{"compound": "Lu2Cu2SrPbSe6", "space_group": "Amm2", "method": "HISS", "computed direct gap Eg,dir [eV]": 2.678}
{"compound": "InGaMgO4", "space_group": "R3m", "system": "-0.8% biaxial strain in the (0001) plane", "method": "optB88-vdW", "strain energy [meV/atom]": 1.014, "average in-plane stress (tensile positive) [GPa]": -2.035}
{"compound": "Au3NiIn2", "space_group": "P3m1", "method": "optB88-vdW", "remark": "doubtful: it includes the strain energy of another functional's geometry", "E_f [eV atom⁻¹]": 0.10}
{"compound": "FeCoNi4", "space_group": "Pmmm", "method": "SCAN+rVV10", "DOS near EF (about ±0.2 eV) [states/eV per atom]": 0.699, "spin polarization near EF [%]": -60.78, "largest local spin magnetic moment μ_spin [μ_B]": 2.955}